Calculated properties

| Compound | Case | Theory | E_vac − E_F [eV] |
|---|---|---|---|
| Co6FeNi2 | thin (001)-oriented layer, ~10 Å thick, indexed on the ordered crystal's axes, outermost Co replaced by Pt | DFT (PBEsol) | 5.32 |